With HSE, we obtain for a nitrogen–nitrogen defect pair (N_O–N_O) in monoclinic ZrO₂ (most stable geometry for each charge state) (remark: the supercell may bias an open shell's anisotropy; not checked against measurements) a (+4/+3) charge transition level above the VBM at -1.5% hydrostatic volume change of 1.480 eV, a (+4/+3) charge transition level above the VBM at +1.5% hydrostatic volume change of 1.641 eV, a CTL (+4/+3) referenced to the valence band edge, -2% in-plane biaxial strain on (001) of 1.494 eV, a CTL (+4/+3) referenced to the valence band edge, +2% in-plane biaxial strain on (001) of 1.713 eV, a (+4/+3) charge transition level above the VBM at -1% strain under uniaxial stress along [100] of 1.576 eV and a (+4/+3) charge transition level above the VBM at +1% strain under uniaxial stress along [100] of 1.533 eV.
With r²SCAN, we obtain for an O atom (bonded to 1 In, 2 Ga and 1 Zn; 3.30 Å from the defect) at interstitial H (charge +1; as a hydroxyl; nearest metals Zn at 2.4 Å, Ga at 2.6 Å, In at 2.7 Å, Ga at 2.9 Å and Ga at 3.3 Å) in a-In–Ga–Zn–O with cation ratio In:Ga:Zn = 1:4:1 (remark: such values missed their lab check; a learned potential made the glass) a ¹⁷O quadrupolar coupling constant C_Q of 1.74 MHz and an electric field gradient asymmetry parameter of 0.87.
Calculations on an isolated Ti atom on a graphene sheet under 3% in-plane biaxial tensile strain with GGA-PBEsol (remark: the same calculation in r2SCAN+rVV10 missed its lab check on barriers; a closer site of lower spin may have been missed) yield an adatom migration barrier for hopping in the most favorable direction of 0.798 eV.
Calculations on Cr migration by the vacancy mechanism in NbN in P-6m2 (on Nb's site, paired with a vacancy of Nb) with r²SCAN yield a chromium Bader net charge in the minimum-energy state of 1.17 e, a local magnetic moment on Cr in the most stable configuration of 2.45 μ_B, a defect relaxation volume in the ground state of -7.3 Å3, a shortest Cr-N distance in the lowest-energy state of 2.14 Å and a shortest Cr-Nb distance in the lowest-energy state of 2.71 Å.
With LAK on r2SCAN geometries, we obtain for an O atom (of a hydroxyl; neighbours In at 2.24 Å (which has 3 O), In at 2.29 Å (5 O), In at 2.33 Å (7 O); H at 0.994 Å; 0.99 Å from the defect) at interstitial H (charge -1; as a hydroxyl; nearest metals In at 2.6 Å, In at 2.6 Å, In at 2.6 Å, Ga at 2.8 Å and In at 2.9 Å) in amorphous In-Ga oxide (In:Ga = 2:1) (remark: such values missed their lab check; a learned potential made the glass; it may ionize in a larger cell; metals trap two of the electrons, and in HSE06 such forms are almost never as stable as charge +1) a ¹⁷O quadrupolar coupling constant C_Q of -4.87 MHz and an electric field gradient asymmetry parameter of 0.08.
Calculations on an oxygen–oxygen defect pair (O_P–O_P) in zinc-blende InP in F4̄3m (charge +1, spin 1/2, about Cs symmetry, nucleus: P with 4 In at 2.55 to 2.58 Å, 6.14 Å from the atom with the most spin) with PBEsol on HSE06 geometries (remark: this charge is never the stable one; the isotropic part lacks core polarization; in a test radical the isotropic part was over 25% off the all-electron value) yield a ³¹P Fermi contact hyperfine constant of 6.21 MHz and an axial hyperfine parameter b of phosphorus-31 (with A∥ = a + 2b) of 4.11 MHz.
With r²SCAN, we obtain for a carbon–tungsten defect pair (C_O–W_Hf) in ordered Hf₀.₅Zr₀.₅O₂ in Pc (polar orthorhombic phase, Hf and Zr in alternate (001) planes, charge -1, at a 3-fold site of O, C1 symmetry, atom: the defect's C, with 1 W, 2 Zr and 1 O as neighbours) an on-site force constant along the stiffest axis (all other atoms fixed) of 43.9 eV/Å², a second-largest eigenvalue of the single-atom Hessian (all other atoms frozen) of 20.2 eV/Å² and a lowest eigenvalue of the single-atom Hessian (all other atoms frozen) of 5.58 eV/Å².
Calculations on carbon replacing oxygen in cubic In₂O₃ (charge +3, spin 1/2, about C1 symmetry, nucleus: In with 5 O at 2.04 to 2.33 Å, 3.8 Å from the atom with the most spin) with HSE (remark: this charge is never the stable one) yield a CQ(¹¹⁵In) of 379 MHz, an asymmetry parameter η of 0.20, a net spin within the atom's Voronoi cell of 0.036 electrons, a spin-up minus spin-down s occupation in the atom's PAW sphere of 0.007 electrons, a site-projected net spin of p character (PAW sphere) of 0.003 electrons and a d-orbital spin population in the atom's PAW sphere of 0.002 electrons.
Calculations on crystalline InP (F-43m) containing 6.25 Hg_In impurities per hundred In sites (1.2×10²¹ cm⁻³) (periodically arranged neutral impurities, cell dimensions from r2SCAN+rVV10 for the undoped crystal, no spin-orbit interaction) with HSE06 on r2SCAN geometries (remark: this method missed its lab check) yield an increase in the optical gap ΔEg,opt (undoped host, rigid bands, equal hole density) of 0.536 eV, an optical effective mass of the undoped host at the same hole concentration in the rigid-band approximation of 0.522 m_0 and an unscreened plasma energy of the undoped host in the rigid-band approximation at the same hole concentration of 1.80 eV.
With r²SCAN, we obtain for amorphous TaB₂ with one Ta atom replaced by Zn (mean of the per-site values) (remark: not checked against measurements; a learned potential made the glass; only 2 sites gave a value; sites were chosen for an easy hop of the host's atom) a binding energy with an adjacent tantalum vacancy, positive when binding is favorable of 0.16 eV.
With r2SCAN ΔSCF on r2SCAN+rVV10 geometries, we obtain for a surface Al atom (bonded to 5 O; 1.5 Å below the adsorbate-free surface's top heavy atom) beside the adsorbed product of the step BCl3 → BCl2* + Cl* on bare α-Al2O3(0001) (coverage 0.73 per nm²) (remark: its lab check passed, but had no case like this; the product may have lower forms) a ΔBE(Al 2p3/2) vs. the substrate peak of 0.12 eV, an Al 2p3/2 XPS shift due to initial-state effects, measured from the substrate's own peak of -0.01 eV and an Al 2p3/2 final-state shift vs. the substrate line of 0.13 eV.
Calculations on an O atom (neighbours Zn at 1.92 Å (which has 4 O), Zn at 1.94 Å (4 O), In at 2.15 Å (6 O)) in amorphous indium-zinc oxide (1:2 In:Zn) (pristine structure from quench run 7, 1 eV line broadening, absolute energy scale set by the measured peak of ZnO) with r2SCAN with half a core hole (remark: such values missed their lab check; a learned potential made the glass) yield a leading-edge position of the O K-edge XAS at σ_abs = 0.25 Mb of 531.05 eV, an absorption-weighted mean photon energy ⟨E⟩ at the O K edge from 528 to 548 eV of 538.51 eV, an O K-edge XANES peak energy (peak 1 of 4) of 533.0 eV, a photon energy of O K-edge absorption peak 2 of 4 of 536.5 eV, a photon energy at the 3rd of 4 O K-edge absorption maxima of 538.9 eV and a photon energy of the 4th of 4 absorption maxima at the oxygen K edge of 543.9 eV.